Calculated properties

compound & space group & method & remark & formation energy referenced to the F$\bar{4}$3m phases of TaFe$_4$Cd and TaMn$_4$Cd [meV/atom] \\
\hline
Ta2Mn7FeCd2 & Pm & DFT-HSE06 & doubtful: it includes the strain energy of another functional's geometry & 0.908 \\